{"compound": "monoclinic ordered SrHf0.5Ti0.5O3", "space_group": "C2/m", "system": "neutral F interstitial defect, vs. pure elements, 30 atoms/cell", "method": "r²SCAN", "formation energy E_f [eV]": -0.29}
{"compound": "trigonal In5GaAs3Sb3", "space_group": "P3m1", "system": "neutral vacant In site (site 4 of 5), vs. pure elements, 36 atoms/cell", "method": "PBEsol+D3(BJ)", "remark": "doubtful: it includes the strain energy of another functional's geometry", "formation energy E_f [eV]": 3.49}